At the derived from Berry phases for the Born charges (r²SCAN) level, Gd2ZrO5 [P21/c] shows a largest principal value of Z*(Zr) of 6.37 e.